{"formula": "PtBaK2O4", "sg": "I-4m2", "case": "Bi at the Pt position (Bi_Pt), 1 in 4", "xc": "DFT-PBEsol", "remark": "doubtful: two programs disagree under PBEsol", "substitution energy [eV]": -0.06}
{"formula": "Al3CuPd2La3", "sg": "P31m", "case": "Y at the La position (Y_La), 1 in 9", "xc": "DFT-r2SCAN", "density of states within about 0.4 eV of the Fermi level [states/eV per atom]": 0.497}
{"formula": "(010) BiSnSe3 surface", "sg": "P2_1/m", "case": "6.0 Å film", "xc": "r2SCAN+D3(BJ)+SOC", "remark": "doubtful: it includes the strain energy of another functional's geometry", "surface energy [J/m2]": 0.47}
{"formula": "InAgSe2", "sg": "R-3m", "case": "Ge at the Ag position (Ge_Ag), 1 in 7", "xc": "DFT-HSE06", "theoretical widest gap near the Fermi level [eV]": 0.778, "theoretical gap between filled and empty levels [eV]": 0.000, "experimental value": "undoped InAgSe2 (chalcopyrite, I-42d): band gap 1.24 eV"}
{"formula": "WTaS2Se2", "sg": "R3m", "case": "Br at the Se position (Br_Se) (next to 3 W), 1 in 8", "xc": "r2SCAN+D3(BJ)", "remark": "doubtful: the average over energy may be far from the value at the Fermi level itself, and can even change the other way", "density of states within about 0.4 eV of the Fermi level [states/eV per atom]": 0.363}
{"formula": "chalcopyrite ZnSiP2", "sg": "I-42d", "case": "Hf at the Zn position (Hf_Zn), 1 in 8", "xc": "DD-r2SCANH", "remark": "doubtful: a hybrid seldom loses a moment, so this one has probably kept a false state from its start", "theoretical widest gap near the Fermi level [eV]": 1.398, "theoretical gap between filled and empty levels [eV]": 0.000, "net spin moment of the cell [μB]": 0.000, "largest spin moment on one atom [μB]": 0.000, "experimental value": "undoped ZnSiP2 (chalcopyrite, I-42d): band gap 2.17 eV"}
{"formula": "ordered TiI2.5Br0.5", "sg": "Amm2", "xc": "PET-OMat-S (machine-learned potential)", "remark": "doubtful: it includes the strain energy of another functional's geometry", "formation energy [eV/atom]": -1.01}
{"formula": "AsP5", "case": "2D form", "xc": "HSEsol", "remark": "doubtful", "ionization energy [eV]": 5.40}
{"formula": "(101) FeTa5 surface", "sg": "P4/mmm", "case": "12.1 Å film", "xc": "DFT-HSE06", "net magnetic moment [μB/atom]": 0.14}
{"formula": "NaHgF3", "sg": "R3c", "case": "(11-20) surface, 5.9 Å film", "xc": "r2SCAN+D3(BJ)-ATM", "ionization energy [eV]": 7.51}
{"formula": "(010) ZnMg2O3 surface", "sg": "Ama2", "case": "4.0 Å film", "xc": "SevenNet-0 (machine-learned potential)", "surface energy [J/m2]": 0.81}
{"formula": "Al4Co6Rh3Ag3", "sg": "Cm", "xc": "DFT-PBEsol", "density of states within about 0.4 eV of the Fermi level [states/eV per atom]": 0.850, "spin polarisation near the Fermi level [%]": -58.85, "largest spin moment on one atom [μB]": 1.819}
{"formula": "Ir5RhAl6", "sg": "Cmmm", "case": "(010) surface, 6.3 Å film", "xc": "DFT-r2SCAN", "remark": "doubtful", "density of states within about 0.2 eV of the Fermi level [states/eV per atom]": 0.427}
{"formula": "(110) In2Ag13 surface", "sg": "P-1", "case": "7.8 Å film", "xc": "DFT-HSE06", "work function [eV]": 4.08}
{"formula": "(100) RbO2F2 surface", "sg": "C2/m", "case": "6.7 Å film", "xc": "DFT-PBEsol", "density of states within about 0.2 eV of the Fermi level [states/eV per atom]": 0.238}
{"formula": "Pd14CrTe", "sg": "P4/mmm", "xc": "DFT-r2SCAN", "density of states within about 0.4 eV of the Fermi level [states/eV per atom]": 1.140, "spin polarisation near the Fermi level [%]": 21.13, "largest spin moment on one atom [μB]": 3.456}
{"formula": "MnCoNi2", "sg": "P4/mmm", "case": "V substituting for Mn, 1 in 8", "xc": "PET-OMat-S (machine-learned potential)", "substitution energy [eV]": -0.67}
{"formula": "Pd2Ca3", "sg": "R-3", "case": "neutral antisite Ca on the Pd sublattice (Ca_Pd), 30-atom cell", "xc": "r2SCAN+D3(BJ)", "density of states within about 0.4 eV of the Fermi level [states/eV per atom]": 0.478}
{"formula": "(100) CuAg4 surface", "sg": "P4/nmm", "case": "5.7 Å film", "xc": "DFT-HSE06", "density of states within about 0.2 eV of the Fermi level [states/eV per atom]": 0.255}
{"formula": "Ga7P4As3", "sg": "Cm", "case": "neutral As-on-P antisite (site 2 of 4), 42-atom cell, from the pure elements", "xc": "DFT-HSE06", "remark": "doubtful: it includes the strain energy of another functional's geometry", "formation energy [eV]": 0.11}
{"formula": "Ca2Hf3O8", "sg": "C2/m", "case": "(110) surface, 10.9 Å film", "xc": "DFT (LDA)", "remark": "doubtful: it includes the strain energy of another functional's geometry", "surface energy [J/m2]": 1.38}
{"formula": "(10-11) omega-phase Ti surface", "case": "11.4 Å film", "xc": "DFT-HSE06", "work function [eV]": 4.02, "experimental value": "Ti (hcp, P63/mmc): work function 4.33 eV"}
{"formula": "Ca4Au5In", "sg": "P4/mmm", "xc": "r2SCAN+SOC", "density of states within about 0.2 eV of the Fermi level [states/eV per atom]": 0.474}
{"formula": "(110) PtCuSb surface", "sg": "F-43m", "case": "8.6 Å film", "xc": "DFT-PBEsol", "work function [eV]": 4.88}
{"formula": "ordered Ge0.3Si0.7", "sg": "I-4m2", "case": "neutral vacancy on the Si sublattice (V_Si) (site 2 of 4), 50-atom cell", "xc": "DFT (LDA)", "theoretical gap between filled and empty levels [eV]": 0.000}
{"formula": "Ta3NbW8", "sg": "P3m1", "case": "neutral Ta vacancy (next to 1 Nb and 7 W), 36-atom cell, from the pure elements", "xc": "SCAN", "remark": "doubtful: it includes the strain energy of another functional's geometry", "formation energy [eV]": 4.24}
{"formula": "YB2C", "sg": "Pbam", "case": "N substituting for B (next to 1 B and 2 C), 1 in 16", "xc": "DFT-r2SCAN", "density of states within about 0.4 eV of the Fermi level [states/eV per atom]": 0.207}
{"formula": "(100) ordered In0.5Al0.5P0.5As0.5 surface", "sg": "Pmn2_1", "case": "6.1 Å film", "xc": "HSE06@PBE", "theoretical smallest direct gap [eV]": 1.293}
{"formula": "KRb2At3", "sg": "P-3m1", "xc": "rev-vdW-DF2", "remark": "doubtful: it includes the strain energy of another functional's geometry", "formation energy [eV/atom]": -1.54}
{"formula": "(11-20) ordered Mg0.2Cd0.8S0.6Se0.4 surface", "sg": "R3m", "case": "8.3 Å film", "xc": "r2SCAN+D3(BJ)", "ionization energy [eV]": 6.16}
{"formula": "TiV5Sn2", "sg": "P-4m2", "case": "neutral Sn vacancy, 32-atom cell, from the pure elements", "xc": "DFT-PBEsol", "formation energy [eV]": 3.59}
{"formula": "Ga3Ni4Sc4Si", "sg": "P2/m", "xc": "PET-OMat-S (machine-learned potential)", "volume [Å³/atom]": 15.1}